## SrZn2P2 (I4/mmm)
HSE06 results
formation energy per atom: -0.70 eV per atom

## ThNa2Br3Cl3 (P31m, no. 157)
r²SCAN+D3(BJ) results
formation energy per atom: -2.22 eV per atom

## HgCdSe2 (P3m1, no. 156)
optB88-vdW results
formation energy per atom: -0.42 eV per atom

## InHf2C MAX phase
HSE06 results
formation energy per atom: -0.83 eV per atom

## CaAl2Bi2 (R-3m)
r2SCAN results
formation energy per atom: -0.33 eV per atom

## Sc2MgO (R-3m, no. 166)
vdW-DF results
formation energy per atom: -1.57 eV per atom

## Au2AgZn (C2/m)
r²SCAN+rVV10 results
remark: doubtful: it includes the strain energy of another functional's geometry
formation energy per atom: -0.12 eV per atom

## HgPb6Se3Te4 (R3m, no. 160)
LDA results
remark: doubtful: it includes the strain energy of another functional's geometry
formation energy per atom: -0.14 eV per atom

## Na2KPO3S (Cm, no. 8)
PBEsol results
formation energy per atom: -1.93 eV per atom

## HfLi2K2Te4 (C222, no. 21)
rev-vdW-DF2 results
formation energy per atom: -1.00 eV per atom

## Cs6OTe2 (Fm-3m, no. 225)
r2SCAN results
formation energy per atom: -1.26 eV per atom

## Zn3Hg2STe4 (R3m, no. 160)
r²SCAN+rVV10 results
formation energy per atom: -0.39 eV per atom

## Mn2Ge2STe3 (R3m, no. 160)
optB88-vdW results
remark: not the ground state; doubtful: it includes the strain energy of another functional's geometry
formation energy per atom: -0.11 eV per atom

## PtRb2C2 (P-3m1, no. 164)
LDA results
remark: doubtful: it includes the strain energy of another functional's geometry
formation energy per atom: 0.00 eV per atom

## SnBaLiNaO4 (I-4, no. 82)
SCAN+rVV10 results
formation energy per atom: -2.24 eV per atom

## NiVBaAs2 (I-4m2, no. 119)
r2SCAN results
formation energy per atom: -0.89 eV per atom